{"formula": "Sn2CaO5", "sg": "Cmcm", "xc": "r2SCAN + SOC", "valence spin splitting [meV]": 0.00, "valence spin splitting coefficient α [eV Å]": 0.00, "conduction spin splitting [meV]": 0.00, "conduction spin splitting coefficient α [eV Å]": 0.00}